First-principles data

Crystal & System & Functional & Remark & Result \\
\hline
an isolated pair of neutral Ge and Se atoms & lowest electronic state found, relative to the separate atoms & scalar-relativistic MP2 & not checked against measurements & interaction energy (1.3 Å apart) 27.05 eV; interaction energy (1.4 Å apart) 15.30 eV; interaction energy (1.5 Å apart) 7.435 eV; interaction energy (1.6 Å apart) 2.243 eV; interaction energy (1.8 Å apart) -3.183 eV; interaction energy (2 Å apart) -4.997 eV \\
Br-passivated 2×1 Si(100) surface with each dimer atom capped by a single Br & one impact of a neutral 25 eV Ar atom, incident along the normal, aimed at a point 0.1 Å from the highest Si atom, on a line that passes 0.77 Å from Br 2.1 Å above the top and 0.10 Å from Si at the top, slab at 0 K, at the moment of the greatest force on the projectile & r²SCAN molecular dynamics & one trajectory, not a mean & force on the projectile 38.7 eV/Å; distance from the projectile to the nearest Br atom 1.66 Å; depth of the projectile (below the host's highest atom, negative above it) -3.33 Å; kinetic energy of the projectile 6.71 eV \\
free pair of neutral palladium and antimony atoms & lowest electronic state found, classical scattering, repulsive part of the potential, vs. center-of-mass energy & scalar-relativistic PBE0 & not checked against measurements & momentum-transfer cross section (at 100 eV) 5.32 Å²; momentum-transfer cross section (at 300 eV) 3.50 Å²; momentum-transfer cross section (at 1000 eV) 1.96 Å²; momentum-transfer cross section (at 3000 eV) 1.07 Å² \\
a-InGaZnO$_{4}$ obtained at a quenching rate of 3 K ps⁻¹ & O atom (bonded to 2 In and 2 Zn at 1.97 to 2.19 Å), quenched, defect-free, sample ID 7 & HSE06 on r²SCAN geometries & such values missed their lab check; a learned potential made the glass & quadrupole coupling C_Q of ¹⁷O 2.87 MHz \\
amorphous mixed oxide of indium, gallium and zinc in the atomic proportions 3:2:1 & In atom (neighbours O at 2.12, 2.14, 2.15 and 2.19 Å; nearest metal Zn at 3.10 Å; 2.06 Å from the defect) with the most spin in its sphere at an O vacancy (charge +1; the missing O was bonded to 3 In; nearest metals In at 2.1 Å, In at 2.2 Å, In at 2.3 Å, Ga at 3.0 Å and Ga at 3.4 Å) & r2SCAN & a learned potential made the glass; it may ionize in a larger cell; this form is never the stable one in HSE06 & net s spin on the atom (in its PAW sphere) 0.081 electrons; net p spin on the atom (in its PAW sphere) 0.059 electrons; net d spin on the atom (in its PAW sphere) 0.009 electrons \\
amorphous mixed oxide of indium, gallium and zinc in the atomic proportions 2:1:3 & In atom (bonded to 5 O; 2.61 Å from the defect) at an O vacancy holding one H (charge +1; as H on metal; the missing O was bonded to 1 In, 2 Ga and 1 Zn; nearest metals Ga at 1.8 Å, Zn at 2.0 Å, Ga at 2.3 Å, In at 2.6 Å and In at 3.3 Å) & LAK on r²SCAN geometries & such values missed their lab check, which had only other elements; a learned potential made the glass & quadrupole coupling C_Q of ¹¹⁵In 252 MHz \\
amorphous Si$_{36}$O$_{75}$H$_{6}$ cell representing SiO$_{2}$ with one OH per six silicon atoms & one H2 molecule, passing through a ring of 12 Si and 12 O at one periodic cell's bottleneck, centred 2.43 Å from the nearest atom of the undisturbed structure, closest contact 2.40 Å between H of the gas and O of the glass & r²SCAN+rVV10 & not checked against measurements; the glass is a bond-switching model & barrier to permeation (highest point of the easiest path through the glass, relative to the free gas) 0.06 eV; barrier to diffusion (highest point of the easiest path through the glass, relative to the lowest site) 0.19 eV; zero-point correction to the barrier to permeation 0.09 eV \\
monoclinic HfO$_{2}$ & defect pair of Zr replacing Hf and interstitial N, charge +1, C1 symmetry, local vibrational mode: the only one & r2SCAN & - & share of the mode's kinetic energy (on the defect's N) 0.50; share of the mode's kinetic energy (on an O 1.46 Å from the defect's N) 0.33; share of the mode's kinetic energy (on an O 1.51 Å from the defect's N) 0.12 \\
amorphous mixed oxide of indium, gallium and zinc in the atomic proportions 3:1:2 & O atom (bonded to 3 In and 1 Zn; 3.09 Å from the defect) at interstitial H (charge -1; as H on metal; nearest metals Zn at 1.6 Å, Zn at 1.7 Å, Ga at 3.1 Å, In at 3.3 Å and In at 3.3 Å) & r2SCAN & not checked against measurements; a learned potential made the glass; usually not the lowest form at this charge; without the cell's charged background, about 0.2 eV higher per unit of positive charge; with the core hole its sign may differ & initial-state O 1s binding-energy shift (relative to its element's mean in the defect-free film) -0.42 eV; initial-state O 1s binding-energy shift (relative to the same atom without the defect) 0.12 eV \\
gaseous SnH2F2⁺ & doublet, cation of: difluorodihydridotin & ωB97X-D3(BJ) & - & highest Hirshfeld spin population on one H atom 0.70; Hirshfeld spin population on each F atom 0.04 \\
single Ta adatom at a close-packed step on the W(110) surface & - & transition-state theory on PBEsol with r²SCAN+rVV10's prefactor & the same calculation in r2SCAN+rVV10 missed its lab check on barriers; the prefactor is assumed, and may be tenfold off & rate per path of descending the step by exchange (25 °C) 1.3e-10 s⁻¹; rate per path of descending the step by exchange (100 °C) 3.6e-06 s⁻¹; rate per path of descending the step by exchange (250 °C) 0.40 s⁻¹; rate per path of descending the step by exchange (400 °C) 250 s⁻¹ \\
perovskite SrTiO3 with 5 Hf for Ti in 8 formula units & one quasi-random cell, stress-free, space group P1 & PBEsol & not checked against measurements & lowest zone-center optical phonon (40-atom cell, no LO-TO splitting) 51 cm-1; highest zone-center optical phonon (40-atom cell, no LO-TO splitting) 829 cm-1 \\
NH-terminated TiN(111) (1 ML of NH on the sites of the next N layer) & Hf atom (in Cl3Hf; bonded to 3 Cl, and to 3 N of the surface) of the adsorbed product of the step N-H* + HfCl4 → N-HfCl3* + HCl, 1.08 nm⁻² coverage & r²SCAN on r²SCAN+rVV10 geometries & an idealized termination; the product may have lower forms & Bader charge of Hf (ground state) 2.41 e; Bader charge of Hf (with the core hole, counting its charge) 2.32 e; adsorbate's gain of Bader electrons with the core hole (which overstates the charge transfer) 0.89 \\
Pca2₁ Hf$_{0.5}$Zr$_{0.5}$O$_{2}$ with 12.5% Fe on cation sites, compensated by vacancies on 3.12% of O sites & fully relaxed, one Hf$_{14}$Zr$_{14}$Fe$_{4}$O$_{62}$ SQS, uniform shift-across (SA) switching path through Pbcm, O passing through the cation planes & LDA & not checked against measurements; includes an atom's hop to another site; an electronic state is unsure & switching barrier 120.3 meV per formula unit; energy of the reversed state relative to the start, with the dopants left in place 18.5 meV per formula unit \\
the reaction Si3H8* + I* → SiH3SiH2SiH2* + HI* on Si-terminated NbSi2(10-12) & - & harmonic transition-state theory on r²SCAN+rVV10//rev-vdW-DF2 & the same calculation in rev-vdW-DF2 missed its lab check on barriers; no saddle was found on the path & log10 of the forward rate constant in s⁻¹ (200 °C, per site at unit coverages) -2.1; log10 of the forward rate constant in s⁻¹ (300 °C, per site at unit coverages) 1.0; log10 of the forward rate constant in s⁻¹ (400 °C, per site at unit coverages) 3.1; log10 of the backward rate constant in s⁻¹ (300 °C, per site at unit coverages) 9.9 \\
α-cristobalite SiO$_{2}$(101) slab terminated by 4.9 single Si–OH groups per nm² of surface & etch step (*O)3Si(OCH3) + HCl(g) → (*O)2SiCl(OCH3) + *OH (HCl breaking the Si-O back bond), 1.63 nm² slab model & transition-state theory on rev-vdW-DF2//r²SCAN+rVV10 & r2SCAN+rVV10 missed its lab check on barriers & log10 of the rate of crossing the barrier in s⁻¹ (from the gas at 1 Torr, per free site, 25 °C) -18.2; log10 of the rate of crossing the barrier in s⁻¹ (from the gas at 1 Torr, per free site, 250 °C) -9.4; log10 of the rate of crossing the barrier in s⁻¹ (from the gas at 1 Torr, per free site, 600 °C) -4.6; log10 of the rate constant of crossing the barrier in s⁻¹ (from the adsorbed state, 25 °C) -15.2; log10 of the rate constant of crossing the barrier in s⁻¹ (from the adsorbed state, 250 °C) -3.2; log10 of the rate constant of crossing the barrier in s⁻¹ (from the adsorbed state, 600 °C) 3.1 \\